Computed values

* YTi4N6 in Cmcm, (100) surface, ending in YTi4N6 over YTi4N6: r²SCAN workfunction 3.27 eV